Computed values

crystal & system & theory & remark & result \\
\hline
H at an interstitial site in amorphous In-Sc oxide (In:Sc = 5:1 at. ratio) & average over sites & DFT-HSE06 & a learned potential made the glass; not checked against measurements; only 4 of 12 sites gave a value; in r2SCAN it would probably ionise first at most sites & easiest single-hop barrier for conversion of metal-bound hydrogen to hydroxyl, charge state -1 1.02 eV \\
interstitial Cl in amorphous In-Ga-Zn oxide (In:Ga:Zn = 4:2:3) & mean over sites & DD-PBE0 & a learned potential made the glass; not checked against measurements; a lower hop is often missed; one hop doesn't show how mobile it is & minimum Cl jump barrier, charge state -1 1.17 eV \\
N$_2$ molecule at an interstitial site in amorphous InGaZnO with an In:Ga:Zn ratio of 2:3:1 & averaged over void-adjacent sites & DFT-HSE06 & a learned potential made the glass; not checked against measurements; a lower hop is often missed; one hop doesn't show how mobile it is & lowest barrier for an elementary N$_2$ migration step at charge 0 2.12 eV \\
one Cl atom replacing one O atom in amorphous In-Ga-Zn oxide (In:Ga:Zn atomic ratio 1:2:1) & average over sites & HISS & a learned potential made the glass; not checked against measurements; a lower hop is often missed; one hop doesn't show how mobile it is & minimum Cl jump barrier, charge state +1 2.24 eV \\
fluorine interstitial defect in amorphous In-Ga-Zn oxide of metal composition In:Ga:Zn = 2:1:2 & mean over 4 sites with 2 In + 1 Zn around the defect's anion & DFT-HSE06 & a learned potential made the glass; not checked against measurements; a lower hop is often missed; one hop doesn't show how mobile it is & minimum F jump barrier, charge state -1 0.85 eV \\
oxygen interstitial defect in amorphous In-Ga-Zn oxide of metal composition In:Ga:Zn = 5:1:6 & average over sites & HSE06 (relaxed in HSE06) & a learned potential made the glass; not checked against measurements; it may sooner change its charge at most sites; a lower hop is often missed & lowest single-hop barrier (charge 0, the O-O bond passes to another pair of O) 1.47 eV \\
oxygen interstitial in a-Ga$_2$O$_3$ & average over sites & HSE06 (relaxed in HSE06) & a learned potential made the glass; not checked against measurements; a lower hop is often missed & lowest single-hop barrier (charge -2, the spare oxide ion moves on) 0.99 eV \\
fluorine interstitial in a-In$_2$O$_3$ & average over sites & DFT-HSE06 & a learned potential made the glass; not checked against measurements; a lower hop is often missed; one hop doesn't show how mobile it is & minimum F jump barrier, charge state -1 0.97 eV \\